DFT-PBEsol predicts that Au2NaAg5 [Cmmm] has an average bond length from Na to its 12 closest atoms of 2.897 Å.